Computed values

Compound & Space group & Case & Theory & Strain perpendicular to the (0001) plane [%] \\
\hline
Mg$_3$Zn$_4$O$_7$ & R3m & +1% biaxial strain in the (0001) plane & r2SCAN & -0.735 \\
YAgSeS & P3m1 & +1% biaxial strain in the (0001) plane & r2SCAN & -0.940 \\
AlB6N4P3 & R3m & +3% biaxial strain in the (0001) plane & r2SCAN & -0.685 \\
InGaS2 & R3m & -1% biaxial strain in the (0001) plane & r2SCAN+D3(BJ) & 0.626 \\
MgHg$_3$SeTe$_3$ & R3m & +1.6% biaxial strain in the (0001) plane & r2SCAN & -1.306 \\
NaRuF6 & R-3 & -1% biaxial strain in the (0001) plane & r2SCAN & 0.752 \\
GaAlBAs$_3$ & P3m1 & -1.5% biaxial strain in the (0001) plane & r2SCAN & 0.607 \\
PdNi$_2$Ge$_4$ & R-3m & +4.5% biaxial strain in the (0001) plane & r2SCAN & -2.446 \\
Si2GeSn & R3m & +0.8% biaxial strain in the (0001) plane & r2SCAN & -0.324 \\
Sn$_4$Se$_3$Te & R-3m & +1.5% biaxial strain in the (0001) plane & PBEsol & -1.605 \\
NaInSe$_2$ & P-3m1 & -1% biaxial strain in the (0001) plane & r2SCAN & 0.488 \\
CuPt-ordered InAlP$_2$ & - & -2% biaxial strain in the (0001) plane & r2SCAN & 1.109 \\
BaRh$_3$B$_2$ & P6/mmm & +1% biaxial strain in the (0001) plane & r2SCAN & -0.485 \\
WSSe & R3m & +1% biaxial strain in the (0001) plane & r2SCAN+D3(BJ) & -0.509 \\
Ti$_6$HfAl & P-6m2 & -0.5% biaxial strain in the (0001) plane & r2SCAN & 0.334 \\
RaSrBr$_4$ & R-3m & +2% biaxial strain in the (0001) plane & r2SCAN & -2.337 \\
AlBN2 & R3m & +3% biaxial strain in the (0001) plane & PBEsol & -0.889 \\
Tl$_2$Ga$_2$Se$_3$Te & R3m & +2.4% biaxial strain in the (0001) plane & r2SCAN+D3(BJ) & -1.845 \\
dihafnium sulfide (Hf$_2$S) & P6$_3$/mmc & -1.5% biaxial strain in the (0001) plane & r2SCAN & 1.027 \\
Ba$_2$Rh$_2$Zn & R-3m & -1.6% biaxial strain in the (0001) plane & r2SCAN & 0.298 \\
CaVZnF$_6$ & P312 & +1.2% biaxial strain in the (0001) plane & HSE06 & -1.792 \\
Ni$_2$Ga$_2$Al & P-3m1 & +1% biaxial strain in the (0001) plane & r2SCAN & -0.380 \\
3R-WSe2 & R3m & +0.5% biaxial strain in the (0001) plane & rev-vdW-DF2 & -0.370 \\
FrBe2BO3F2 & R32 & -2% biaxial strain in the (0001) plane & r2SCAN & 2.321 \\